DFT results

BeZnGeSiAs$_4$ [#82]; HSE03; theoretical lowest direct bandgap 1.670 eV
WPd$_3$ [#69]; vdW-DF3-opt1; volume 14.7 Å^3/atom